DFT results

r2SCAN on r2SCAN+rVV10 geometries predicts that a polar o-phase (Pca21) HfO2 (001) film with 6 layers of metal ions and vacuum on both sides (polar axis along c, uptake of 4 H2O per face per 26 Å² cell, face polarity as cut) (remark: the same calculation in r2SCAN+rVV10 missed its lab check; the film left that phase as it relaxed, and what it became depends on the search; rough, as the bare film leaves this phase) has an energy change from the bare film (per H2O taken up, negative if favorable) of -1.046 eV.
HSE06 on r2SCAN+rVV10 geometries predicts that a freestanding (112)-oriented tetragonal Hf0.5Zr0.5O2 (P42/nmc) thin film with a thickness of 8 cation layers (planes indexed in a 3.6 × 3.6 × 5.2 Å lattice, alternating hafnium and zirconium planes, NH replacing oxygen at 1 site(s) per 37 Å² on each face) (remark: not checked against measurements; it may have no barrier to the lower form; rough, as the bare film leaves this phase; only metastable) has an energy change from the bare film (per O replaced by NH, taking up NH3 and giving off H2O, negative if favorable) of 1.351 eV.
PBEsol on r2SCAN+rVV10 geometries gives a polar o-phase (Pca21) ZrO2 (011) film with 8 layers of metal ions and vacuum on both sides (polar axis ∥ c, 1 (O → NH)/38 Å² on each face, +/− faces defined by as-cut P) (remark: not checked against measurements; the film left that phase as it relaxed, and what it became depends on the search; rough, as the bare film leaves this phase) an energy change from the bare film (per O replaced by NH, taking up NH3 and giving off H2O, negative if favorable) of 1.141 eV.